Computed values

At the DFT-LDA level, BiSb₃Si₆S₁₈ (P3, no. 143) (remark: doubtful: it includes the strain energy of another functional's geometry) shows an energy of formation of -0.48 eV per atom.
According to rev-vdW-DF2, Zn_{Ga} in Ti₄GaC₂S (P-6m2, no. 187) (1 in 4) (remark: doubtful: it includes the strain energy of another functional's geometry) has a substitution energy of 0.89 eV.